## amorphous indium-gallium oxide (3:1 In:Ga), Ga atom (neighbours O at 1.85, 1.85 and 1.89 Å; H at 1.65 Å; nearest metal In at 3.33 Å; 1.65 Å from the defect) at an O vacancy with one H 3.7 Å away (charge -1; as H on metal; the missing O was bonded to 2 In and 1 Ga; the metals nearest to the vacant site are In at 2.0 Å, In at 2.0 Å, In at 3.4 Å, In at 3.4 Å and In at 3.5 Å)
DFT (r2SCAN) results
remark: such values missed their lab check; a learned potential made the glass; metals trap two of the electrons, and in HSE06 such forms are almost never as stable as charge +1
⁷¹Ga quadrupole coupling constant (C_Q): 22.8 MHz
quadrupole asymmetry parameter η: 0.59

## amorphous phase of In-Ga-Zn-O with 2:3:1 cation stoichiometry, Ga atom (bonded to 4 O at 1.84 to 1.87 Å), non-defective cell, melt-quench realization 4
r2SCAN with semicore states results
remark: such values missed their lab check; a learned potential made the glass
⁷¹Ga quadrupole coupling constant (C_Q): 8.7 MHz

## amorphous gallium-zinc oxide (5:1 Ga:Zn), Ga atom (with a share of the trapped electrons; neighbours O at 1.91, 1.91 and 2.05 Å; nearest metal Ga at 2.47 Å; 2.55 Å from the defect) at interstitial H (charge -1; as a hydroxyl; nearest metals Ga at 2.3 Å, Zn at 2.4 Å, Ga at 2.6 Å, Ga at 3.1 Å and Zn at 3.2 Å)
HSE06 on r2SCAN geometries results
remark: such values missed their lab check; a learned potential made the glass; metals trap two of the electrons
⁷¹Ga quadrupole coupling constant (C_Q): -32.9 MHz
quadrupole asymmetry parameter η: 0.38

## amorphous phase of In-Ga-Zn-O with 1:3:6 cation stoichiometry, Ga atom (bonded to 4 O; 3.16 Å from the defect) at interstitial H (charge -1; as H on metal; nearest metals In at 1.8 Å, Zn at 1.9 Å, Zn at 2.5 Å, Zn at 3.0 Å and Zn at 3.0 Å)
HSE06 on r2SCAN geometries results
remark: such values missed their lab check; a learned potential made the glass; usually not the lowest form at this charge
⁷¹Ga quadrupole coupling constant (C_Q): -16.0 MHz

## glassy Ga2O3, Ga atom (bonded to 5 O at 1.86 to 2.09 Å), non-defective cell, melt-quench realization 6
r2SCAN with semicore states results
remark: such values missed their lab check; a learned potential made the glass
⁷¹Ga quadrupole coupling constant (C_Q): -26.9 MHz

## amorphous phase of In-Ga-Zn-O with 1:2:1 cation stoichiometry, Ga atom (bonded to 4 O; to 5 O without the defect; 2.31 Å from the defect) at an O vacancy with one H 2.4 Å away (charge -1; as H on metal; the missing O was bonded to 3 Ga; the metals nearest to the vacant site are Ga at 1.4 Å, Zn at 2.0 Å, Ga at 2.3 Å, Zn at 3.0 Å and Ga at 3.2 Å)
DFT (r2SCAN) results
remark: such values missed their lab check; a learned potential made the glass; metals trap two of the electrons, and in HSE06 such forms are almost never as stable as charge +1
⁷¹Ga quadrupole coupling constant (C_Q): -27.7 MHz
quadrupole asymmetry parameter η: 0.29

## amorphous In-Ga oxide (In:Ga = 1:2), Ga atom (neighbours O at 1.89, 1.89, 1.91, 2.00 and 2.07 Å; nearest metal Ga at 3.08 Å; 2.56 Å from the defect) at interstitial H (charge +1; as a hydroxyl; nearest metals Ga at 2.3 Å, Ga at 2.5 Å, Ga at 2.6 Å, In at 2.8 Å and In at 2.9 Å)
HSE06 on r2SCAN geometries results
remark: such values missed their lab check; a learned potential made the glass
⁷¹Ga quadrupole coupling constant (C_Q): 35.0 MHz
quadrupole asymmetry parameter η: 0.35

## amorphous Ga-Zn oxide (Ga:Zn = 1:2), Ga atom (bonded to 4 O; 2.75 Å from the defect) at an O vacancy with one H 3.9 Å away (charge -1; as H on metal; the missing O was bonded to 4 Zn; the metals nearest to the vacant site are Zn at 1.6 Å, Zn at 1.8 Å, Zn at 1.9 Å, Zn at 2.1 Å and Zn at 2.9 Å)
LAK on r2SCAN geometries results
remark: such values missed their lab check; a learned potential made the glass; it may ionize in a larger cell; metals trap two of the electrons, and in HSE06 such forms are almost never as stable as charge +1
⁷¹Ga quadrupole coupling constant (C_Q): 11.1 MHz

## amorphous indium-gallium oxide (1:1 In:Ga), Ga atom (bonded to 5 O; 3.86 Å from the defect) at an O vacancy holding one H (charge +1; as H on metal; the missing O was bonded to 1 In and 2 Ga; nearest metals Ga at 1.9 Å, Ga at 1.9 Å, In at 2.4 Å, In at 3.4 Å and Ga at 3.5 Å)
HSE06 on r2SCAN geometries results
remark: such values missed their lab check; a learned potential made the glass
⁷¹Ga quadrupole coupling constant (C_Q): -11.3 MHz

## amorphous phase of In-Ga-Zn-O with 1:4:1 cation stoichiometry, Ga atom (bonded to 4 O; 3.04 Å from the defect) at interstitial H (charge -1; as a hydroxyl; nearest metals Ga at 2.4 Å, Ga at 2.5 Å, Ga at 2.6 Å, Ga at 3.0 Å and In at 3.1 Å)
DFT (r2SCAN) results
remark: such values missed their lab check; a learned potential made the glass; metals trap two of the electrons, and in HSE06 such forms are almost never as stable as charge +1
⁷¹Ga quadrupole coupling constant (C_Q): -31.6 MHz
quadrupole asymmetry parameter η: 0.41

## amorphous In-Ga-Zn oxide (In:Ga:Zn = 5:1:6), Ga atom (bonded to 4 O at 1.82 to 1.97 Å), defect-free, quenched sample 6
LAK on r2SCAN geometries results
remark: such values missed their lab check; a learned potential made the glass
⁷¹Ga quadrupole coupling constant (C_Q): 25.4 MHz

## amorphous In-Ga-Zn oxide (In:Ga:Zn = 3:1:1), Ga atom (bonded to 6 O; to 5 O without the defect; 2.45 Å from the defect) at an O vacancy holding two H (charge +2; as one H on metal and a hydroxyl; the missing O was bonded to 2 In and 1 Ga; nearest metals Ga at 1.7 Å, In at 2.3 Å, In at 2.9 Å, In at 3.3 Å and Zn at 3.4 Å)
LAK on r2SCAN geometries results
remark: such values missed their lab check; a learned potential made the glass; includes a lasting rearrangement of the glass
⁷¹Ga quadrupole coupling constant (C_Q): -22.9 MHz

## amorphous indium-gallium oxide (1:5 In:Ga), Ga atom (bonded to 5 O; 3.11 Å from the defect) at interstitial H (charge -1; as H on metal; nearest metals Ga at 1.5 Å, In at 2.2 Å, Ga at 2.7 Å, Ga at 3.1 Å and Ga at 3.2 Å)
DFT (r2SCAN) results
remark: such values missed their lab check; a learned potential made the glass; usually not the lowest form at this charge
⁷¹Ga quadrupole coupling constant (C_Q): 7.9 MHz
quadrupole asymmetry parameter η: 0.56

## amorphous Ga-Zn oxide (Ga:Zn = 1:1), Ga atom (with a share of the trapped electrons; neighbours O at 1.87, 1.90 and 1.93 Å; nearest metal Ga at 2.71 Å; 1.58 Å from the defect) at an O vacancy (charge 0; the missing O was bonded to 2 Ga and 1 Zn; nearest metals Ga at 1.2 Å, Ga at 1.6 Å, Zn at 2.1 Å, Zn at 2.8 Å and Ga at 3.2 Å)
DFT (r2SCAN) results
remark: such values missed their lab check; a learned potential made the glass
⁷¹Ga quadrupole coupling constant (C_Q): -12.6 MHz
quadrupole asymmetry parameter η: 0.89

## amorphous gallium-zinc oxide (2:1 Ga:Zn), Ga atom (bonded to 5 O at 1.84 to 2.04 Å), non-defective cell, melt-quench realization 8
LAK on r2SCAN geometries results
remark: such values missed their lab check; a learned potential made the glass; the sign means little, as η is near 1
⁷¹Ga quadrupole coupling constant (C_Q): 11.5 MHz

## amorphous phase of In-Ga-Zn-O with 3:2:1 cation stoichiometry, Ga atom (bonded to 5 O; 3.01 Å from the defect) at interstitial H (charge -1; as a hydroxyl; nearest metals In at 2.6 Å, Zn at 2.6 Å, In at 2.7 Å, Ga at 2.8 Å and Ga at 3.0 Å)
DFT (r2SCAN) results
remark: such values missed their lab check; a learned potential made the glass; it may ionize in a larger cell; metals trap two of the electrons, and in HSE06 such forms are almost never as stable as charge +1
⁷¹Ga quadrupole coupling constant (C_Q): -25.5 MHz
quadrupole asymmetry parameter η: 0.33

## amorphous InGaZnO4 of low density (5.53 g/cm³), Ga atom (bonded to 4 O; 3.18 Å from the defect) at an O vacancy (charge +2; the missing O was bonded to 1 In, 1 Ga and 2 Zn; nearest metals Zn at 1.5 Å, Ga at 2.3 Å, In at 2.4 Å, Ga at 3.2 Å and Zn at 3.3 Å)
DFT (r2SCAN) results
remark: such values missed their lab check; a learned potential made the glass
⁷¹Ga quadrupole coupling constant (C_Q): -12.9 MHz
quadrupole asymmetry parameter η: 0.73

## amorphous phase of In-Ga-Zn-O with 1:3:2 cation stoichiometry, Ga atom (bonded to 4 O at 1.82 to 1.86 Å) (the 3rd highest in coupling of 3 such), non-defective cell, melt-quench realization 8
r2SCAN with semicore states results
remark: such values missed their lab check; a learned potential made the glass
⁷¹Ga quadrupole coupling constant (C_Q): -9.2 MHz

## amorphous In-Ga-Zn oxide (In:Ga:Zn = 2:1:2), Ga atom (bonded to 4 O; 2.69 Å from the defect) at an O vacancy holding one H (charge -1; as H on metal; the missing O was bonded to 1 In, 1 Ga and 1 Zn; nearest metals Ga at 1.5 Å, Zn at 1.9 Å, In at 2.0 Å, Zn at 3.4 Å and Zn at 3.7 Å)
HSE06 on r2SCAN geometries results
remark: such values missed their lab check; a learned potential made the glass; it may ionize in a larger cell; metals trap two of the electrons, and in HSE06 such forms are almost never as stable as charge +1
⁷¹Ga quadrupole coupling constant (C_Q): 11.5 MHz

## amorphous phase of In-Ga-Zn-O with 1:1:2 cation stoichiometry, Ga atom (bonded to 4 O; 3.97 Å from the defect) at an O vacancy (charge 0; the missing O was bonded to 1 Ga and 3 Zn; nearest metals Ga at 1.4 Å, Zn at 1.7 Å, Zn at 1.7 Å, Zn at 2.3 Å and Zn at 3.3 Å)
LAK on r2SCAN geometries results
remark: such values missed their lab check; a learned potential made the glass; the sign means little, as η is near 1
⁷¹Ga quadrupole coupling constant (C_Q): 12.8 MHz

## amorphous phase of In-Ga-Zn-O with 2:1:3 cation stoichiometry, Ga atom (bonded to 4 O; 3.06 Å from the defect) at an O vacancy holding one H (charge -1; as H on metal; the missing O was bonded to 2 In, 1 Ga and 1 Zn; nearest metals In at 1.8 Å, In at 2.2 Å, Ga at 2.4 Å, Zn at 2.8 Å and Zn at 3.4 Å)
LAK on r2SCAN geometries results
remark: such values missed their lab check; a learned potential made the glass; it may ionize in a larger cell; metals trap two of the electrons, and in HSE06 such forms are almost never as stable as charge +1; includes a lasting rearrangement of the glass
⁷¹Ga quadrupole coupling constant (C_Q): -9.2 MHz